PBEsol run on alpha-Al2O3 (space group R-3c), In on Al's site, neutral finished: on-site force constant of In along the softest direction = 19.2 eV/Å², intermediate principal on-site spring constant k_mid of indium = 29.0 eV/Å², on-site IFC of In (stiffest axis) = 29.0 eV/Å²
r²SCAN ΔSCF on r²SCAN+rVV10 geometries run on clean RuAl(110), C atom (bonded to 3 H and B, and to Ru of the surface; one of 2 alike) of intact adsorbed BMe3, at a coverage of 1.00/nm² (remark: not checked against measurements) finished: core-level C 1s binding-energy shift (relative to C bonded to 3 H and B in gaseous BMe3, after adding the adsorbate-free surface's work function) = -1.51 eV, initial-state part of the C 1s shift (relative to C bonded to 3 H and B in gaseous BMe3, after adding the adsorbate-free surface's work function) = 1.41 eV, final-state (screening) part of the C 1s shift (relative to C bonded to 3 H and B in gaseous BMe3, after adding the adsorbate-free surface's work function) = -2.92 eV
rev-vdW-DF2 on r²SCAN+rVV10 geometries run on non-crystalline SiCN hydrogenated to 21 at.% H (cell formula Si46N32C26H28), one H2 molecule, guest in the most stable position of one cell, its centre 2.6 Å from the nearest atom of the empty glass, nearest guest–host pair H–H at 2.51 Å (remark: not checked against measurements; the glass is a bond-switching model; for the intact gas, which may also react with the glass) finished: E(host + dissolved gas) − E(host) − E(free gas) = -0.17 eV
RPBE ΔSCF on r²SCAN+rVV10 geometries run on clean (111) surface of copper, Cl atom (bonded to Mo) of intact adsorbed MoCl5, at a coverage of 1.14/nm² (remark: not checked against measurements; a charge-transfer final state, so the main line may lie higher; may include a change of magnetic state) finished: Cl 2p3/2 BE shift (after adding the work function of the surface without adsorbates, reference: Cl attached to H in HCl vapor) = -5.40 eV